DFT results

Crystal & Space group & Method & Computed band gap [eV] \\
\hline
monoclinic Pd2TeSeO6 & Cm & QSGW & 3.3 \\